First-principles data

Sc4As3Se in Pm-3m
functional: PBEsol
calculated bandgap energy: 0.00 eV

ordered Sr0.2Ca0.8O in C2/m, +1.6% (001) biaxial strain
functional: PBEsol
calculated bandgap energy: 3.37 eV

Ta2Ni3Ir in R-3m
functional: r2SCAN
calculated bandgap energy: 0.00 eV

HfO2 in Pca21, -3% uniaxial strain along [010]
functional: r2SCAN
calculated bandgap energy: 4.93 eV
experiment: unstrained HfO2 (monoclinic, P21/c): band gap = 5.8 eV

ordered AlP0.8Sb0.2 in I-4, biaxially strained by -4.5% in the (001) plane, cell otherwise fixed
functional: HSE06
calculated bandgap energy: 1.70 eV

Cu3Ir4Ge2 in P-3m1, in the unit cell of Cu3Co4Ge2
functional: HSE06
calculated bandgap energy: 0.00 eV

grossite (CaAl4O7)
functional: PBE0
calculated bandgap energy: 6.56 eV

TaSi3CGe3 in R3m
functional: HSE06
calculated bandgap energy: 0.00 eV

Ga3AlAsSb3 in Pmm2, -2.4% (100) biaxial strain
functional: PBEsol
calculated bandgap energy: 0.25 eV

CaPdO3 in C2/m
functional: LMBJ
calculated bandgap energy: 2.57 eV

Ir3Zn in I4/mmm
functional: r2SCAN+SOC
calculated bandgap energy: 0.00 eV

KTl2InBr4 in P2/m, -1.6% (100) biaxial strain
functional: r2SCAN+rVV10+SOC
calculated bandgap energy: 1.80 eV

Pt3Ag2Cu in P-3m1, -2% uniaxial strain along [11-20]
functional: HSE06
calculated bandgap energy: 0.00 eV

HfSnSe2Te2 in Pm
functional: rVV10
calculated bandgap energy: 0.00 eV

Mg2SeS in Pmc21
functional: PBEsol
calculated bandgap energy: 2.86 eV

SnSe2O6 in P2_1/c, biaxially strained by +2.4% in the (100) plane, cell otherwise fixed
functional: r2SCANh
calculated bandgap energy: 4.53 eV